First-principles data

Calculations on Sc2MnCo3 (P63/mmc) with r2SCAN meta-GGA yield a ρ × λ (worst axis) of 17.3 ×10⁻¹⁶ Ω m² and a charge-current spin polarization Pj of 24 %.
With r2SCAN meta-GGA, we obtain for Ni3RhPt4 (I4/mmm) a ρ × λ (worst axis) of 8.23 ×10⁻¹⁶ Ω m² and a charge-current spin polarization Pj of -16 %.